Within PBEsol on r²SCAN geometries, solute Ni atoms in CoSi2 (cobalt disilicide) in Fm-3m, no. 225 (chemical potentials bounded by the elemental phases or spontaneous vacancy formation, competing compounds not considered) (remark: the same calculation in r2SCAN missed its lab check; this route is in doubt) is found to have a Co-rich equilibrium activation enthalpy of diffusion via V_Co, with its most stable site as the zero of energy of 5.87 eV, an equilibrium Ea for Si-vacancy-assisted diffusion from the ground-state site, Co-rich of 4.42 eV, an equilibrium Ea for Co-vacancy-assisted diffusion from the ground-state site, Si-rich of 3.20 eV and a Si-rich equilibrium activation enthalpy of diffusion via V_Si, with its most stable site as the zero of energy of 6.96 eV.